r²SCAN predicts that tetragonal HfSbSr [I4/mmm, No. 139] has a density of states within about 0.2 eV of the Fermi energy of 0.748 states/eV per atom. WC gives rhombohedral Ru$_4$Sc$_3$V [R$\bar{3}$m, No. 166] (+1.5% equibiaxial strain in (0001)) a density of states within about 0.2 eV of the Fermi energy of 0.603 states/eV per atom. HSE06 predicts that rhombohedral AlLa$_4$Zn$_2$ [R$\bar{3}$m, No. 166] has a density of states within about 0.2 eV of the Fermi energy of 0.850 states/eV per atom. PBEsol+SOC gives hexagonal Ag$_3$AuInNi [P$\bar{6}$m2, No. 187] (constrained to the NiAuCu$_3$In lattice) a density of states within about 0.2 eV of the Fermi energy of 0.334 states/eV per atom. r²SCAN gives orthorhombic Al$_3$Ga$_3$Mn$_2$ [C222, No. 21] (-2.4% equibiaxial strain in (001)) a density of states within about 0.2 eV of the Fermi energy of 0.258 states/eV per atom, a degree of spin polarisation around E$_F$ of 63.70 % and a max. atomic spin moment m$_s$ of 2.219 μB. PBEsol gives tetragonal Al$_3$Co$_2$Fe$_2$Si [P4/mmm, No. 123] (uniaxial strain ∥ [001]: +2%, transverse dimensions constant) a density of states within about 0.2 eV of the Fermi energy of 0.828 states/eV per atom, a degree of spin polarisation around E$_F$ of -32.07 %, a max. atomic spin moment m$_s$ of 0.453 μB, an elastic strain energy of 4.401 meV per atom and an axial stress under uniaxial loading (tensile positive) of 6.137 GPa. LDA predicts that MoAu5 [Cmmm] (remark: not the ground state) has a density of states within about 0.2 eV of the Fermi energy of 0.891 states/eV per atom, a degree of spin polarisation around E$_F$ of -11.81 % and a max. atomic spin moment m$_s$ of 1.356 μB. r²SCAN gives orthorhombic La$_2$PdRh$_2$Sn$_3$ [Amm2, No. 38] a density of states within about 0.2 eV of the Fermi energy of 0.572 states/eV per atom. AM05 predicts that orthorhombic Co$_2$Ge$_3$Hf$_3$W [Amm2, No. 38] (constrained to the Ti$_3$WCo$_2$Ge$_3$ lattice) has a density of states within about 0.2 eV of the Fermi energy of 0.486 states/eV per atom. PBEsol gives trigonal Cr$_2$NbTe$_6$ [P$\bar{3}$1m, No. 162] (remark: not the ground state) a density of states within about 0.2 eV of the Fermi energy of 0.574 states/eV per atom, a degree of spin polarisation around E$_F$ of 13.80 %, a max. atomic spin moment m$_s$ of 2.544 μB, a MCA energy (positive for easy-axis anisotropy) of -0.189 meV per atom, a magneto-crystalline anisotropy energy (MAE) per volume (positive values favour an easy axis) of -1.210 MJ/m³ and an orbital magnetic moment of the most magnetic element of 0.009 μB. OFR2 gives Ru2Al3 [I4/mmm] (-1% biaxial strain in the (001) plane) a density of states within about 0.2 eV of the Fermi energy of 0.271 states/eV per atom, an elastic strain energy of 3.458 meV per atom and a mean biaxial stress (tension positive) of -3.921 GPa. HISS+SOC predicts that tetragonal OsPt$_3$Si$_4$Y$_2$ [P$\bar{4}$m2, No. 115] (+1.2% equibiaxial strain in (001)) has a density of states within about 0.2 eV of the Fermi energy of 0.224 states/eV per atom.